Simulation summary

At the PET-OMat-S (machine-learned potential) level, RbNa2TaSe4 in I-42m shows an enthalpy of formation of -1.05 eV atom⁻¹.
At the r2SCAN level, Cd2Ca3 in Immm shows an enthalpy of formation of -0.28 eV atom⁻¹.
According to r²SCAN+rVV10, IrY2Si in Amm2 has an enthalpy of formation of -0.96 eV atom⁻¹.
According to r2SCAN, AlPtNb in F-43m has an enthalpy of formation of -0.81 eV atom⁻¹.